amorphous HfO2 on an amorphous SiO2 substrate, Hf atom (bonded to 8 O at 2.04 to 2.34 Å; 3.2 Å from the defect's centre; 2.0 Å into the amorphous HfO2 from the interface) at interstitial O (charge 0; 3.4 Å into the amorphous HfO2 from the interface) in a stack by PBEsol ΔSCF on HSE06 geometries (remark: atoms' shifts narrowly missed their lab check; one small model of the interface; the frozen core made Hf's shifts 21% too large in test molecules) => XPS binding-energy shift of Hf 4f from the same atom's defect-free value -0.10 eV, initial-state part of the defect-induced Hf 4f BE shift (same atom, with vs. without the defect) -0.08 eV, final-state component of the Hf 4f CLS vs. the same atom in the defect-free cell -0.02 eV